amorphous InGaZnO4 (cooled at 270 K/ps), Zn atom (with a share of the trapped electrons; neighbours O at 1.93, 2.02 and 2.24 Å; nearest metal Zn at 2.42 Å; 3.48 Å from the defect) at interstitial H (charge -1; as a hydroxyl; nearest metals In at 2.7 Å, In at 2.8 Å, Ga at 3.2 Å, In at 3.5 Å and Zn at 3.5 Å) / r2SCAN ΔSCF (remark: not checked against measurements; a learned potential made the glass; it may ionize in a larger cell; metals trap two of the electrons, and in HSE06 such forms are almost never as stable as charge +1; without the cell's charged background, about 0.2 eV higher per unit of positive charge) / ΔEB(Zn 2p) with respect to the pristine-film Zn average: -0.21 eV
the second intermediate in the aqueous cleavage of the Si-O bond of Si(OH)3-OH by HF with HCl, 3 further explicit waters, etchant at 1 mol/L, its parts already together, associative path; at this point: adduct / B3LYP-D4/C-PCM / d(Si–O) for the bond to the leaving group: 1.660 Å / Si–F distance to the incoming group: 1.702 Å / ∠(new ligand–central atom–leaving group): 94 °
180-degree domain wall lying in (010) in ferroelectric Pca21 Hf0.750Ti0.250O2, tetragonal distortion of opposite sign in the two domains, polar layers at the same height, Pbca locally, 1 random configuration, cell size 168 sites / r2SCAN+rVV10 (remark: not checked against measurements) / domain-wall energy: -6 mJ/m² / mean barrier for the wall to move one step, held flat (with oxygen crossing the cation plane): 217 mJ/m²
Ru(10-15) with adsorbed CH2C(CH)CH2 / rev-vdW-DF2 / net charge of the adsorbed species by Bader analysis: -0.73 e / ΔΦ (after minus before adsorption) at one adsorbate per 1.35 nm²: -0.27 eV / highest harmonic wavenumber of the adsorbate: 3058 cm-1
free pair of neutral aluminum and molybdenum atoms, lowest electronic state found, relative to the separated-atom limit / scalar-relativistic ωB97M-V (remark: not checked against measurements) / interatomic potential at 0.5 Å: 1071.5 eV / interatomic potential at 0.6 Å: 599.6 eV / interatomic potential at 0.7 Å: 365.6 eV / interatomic potential at 0.8 Å: 236.2 eV / interatomic potential at 0.9 Å: 156.1 eV / interatomic potential at 1 Å: 102.4 eV
NO adlayer on the Si-terminated ZrSi2(021) surface (c < a < b), 0.92 nm² of surface per periodic cell / rev-vdW-DF2 (remark: not checked against measurements; lies above a mixture of thinner and denser layers in rev-vdW-DF2) / integral adsorption energy per adsorbate at 3.3 nm⁻² (negative if bound): -2.61 eV
monoclinic HfO2 (P21/c), 50% Zr on cation sites, with adjacent dopant planes stacked along the polar phase's c axis, Hf16Zr16O64 cell at its equilibrium lattice parameters / HSE06 on r2SCAN+rVV10 geometries (remark: not checked against measurements) / relative energy with respect to the ferroelectric Pca2_1 phase: -65.5 meV per formula unit
otherwise H-covered 4H-SiC(0001) with bilayer steps, reaction BH2* → BH* + H* (decomposition of an adsorbed fragment; the group's H moves to a surface C atom that is two bonds from its site) at two neighbouring atoms of a step's edge (C-BH2 and bare C), 2.62 nm² cell / HSE06-D3(BJ)//r2SCAN+rVV10 (remark: r2SCAN+rVV10 missed its lab check on barriers) / forward reaction barrier, Ea,fwd: 0.87 eV
elementary step SiHF3* + * → SiF3* + H* on W(110) / rev-vdW-DF2 (remark: this method missed its lab check; it probably has a faster way to split; no saddle was found on the path) / Ea along the proposed path (from the adsorbed reactant): 0.05 eV / E_max of the proposed path vs. gas-phase reactant: -0.17 eV
beta-gallium(III) oxide, Ge on the Ga site (GeGa), charge +1, on the Ga site with 4 O at 1.84 to 1.87 Å, atom: Ga with 4 O at 1.83 to 1.88 Å, 3.1 Å from the defect / DFT (r2SCAN) / net Bader charge on Ga in the ground state: 1.92 e / Ga Bader charge variation ΔQ with respect to the perfect lattice: 0.01 e
a-InGaZnO (In:Ga:Zn = 1:3:2), Ga atom (neighbours O at 1.81, 1.83 and 1.88 Å; H at 1.56 Å; nearest metal Ga at 3.02 Å; 1.56 Å from the defect) at an O vacancy holding one H (charge +1; as H on metal; the missing O was bonded to 2 Ga and 1 Zn; nearest metals Ga at 1.7 Å, Zn at 1.9 Å, Ga at 2.1 Å, Ga at 2.9 Å and In at 3.5 Å) / LAK on r2SCAN geometries (remark: such values missed their lab check; a learned potential made the glass) / nuclear quadrupole coupling constant C_Q of ⁷¹Ga: -15.0 MHz / EFG asymmetry parameter η: 0.71
the C54 TiSi2(001) / 15.4 O atoms per nm² / bcc Mo(110) junction, listed from the bottom up, matched at 4:11 surface cells, strained by up to 2%, each crystal's close-packed rows turned from the last one's by 13°, with a the shortest axis and c the longest / LAK + Landauer transport (remark: the same calculation in r2SCAN missed its lab check on sharp joins of pure metals; an idealized interface; a lower structure may exist) / specific resistance: 8.70 fΩ m² / mode-averaged reflection probability of electrons injected from the bottom TiSi2 electrode: 81.5 % / 1 − T̄ for electrons incident from the upper Mo (T̄ = mean transmission probability): 91.0 % / area-normalized Landauer conductance: 0.09907 ×10¹⁵ S/m²